Simulation summary

When MoRu₅ in No. 189 is calculated with OFR2, the density of states N(E) averaged over approximately EF ± 0.2 eV is 0.782 states/eV per atom. We ran PBEsol on Sr₂BiSbO₆ in No. 148 (remark: without LO-TO splitting) and found that its highest-frequency Γ mode without LO–TO splitting is 655 cm⁻¹. When NbCoSi in No. 189 is calculated with SCAN (remark: doubtful: it includes the strain energy of another functional's geometry), the formation energy from the elements is -0.59 eV/atom. We ran EAM (force field) on Ta₆NiPt₃ in No. 38 (+1.5% biaxial strain in the (100) plane, other dimensions held) and found that its lowest zone-centre optic mode frequency (negative when imaginary) is 43.93 cm⁻¹. We ran SCAN+rVV10 on InGa₂P₂Sb in No. 8 and found that its formation energy from the elements is -0.27 eV/atom. We ran r2SCAN+D3(BJ)-ATM on Sc₂AlF₉ in No. 164 (-2.4% biaxial strain in the (0001) plane) and found that its volume is 14.3 Å³/atom. We ran PBEsol on Zn₃Se₂Te in No. 21 and found that its lowest zone-centre optic mode frequency (negative when imaginary) is 41.78 cm⁻¹, its κl,avg (300 K) is 4.091 W/m-K and its average lattice thermal conductivity of the isotopically pure crystal at room temperature is 4.149 W/m-K. We ran PBEsol on CsRb₂P in No. 225 (on the lattice of CsRb2As) (remark: without LO-TO splitting) and found that its highest-frequency Γ mode without LO–TO splitting is 94 cm⁻¹. We ran LDA on BClBrI in No. 11 and found that its formation energy from the elements is -0.72 eV/atom. We ran SevenNet-0 (machine-learned potential) on ordered ZnSe₀.₂Te₀.₈ in No. 166 and found that its lowest zone-centre optic mode frequency (negative when imaginary) is -63.70 cm⁻¹. When Au2AgIn in I4/mmm is calculated with AM05 (remark: doubtful: it includes the strain energy of another functional's geometry), the formation energy from the elements is -0.14 eV/atom. We ran r²SCAN on ScNb₂Mn₃ in No. 123 (remark: doubtful: the run may have ended in a false, metastable or unconverged electronic or spin state) and found that its magnetic moment is 0.34 μ_B/atom.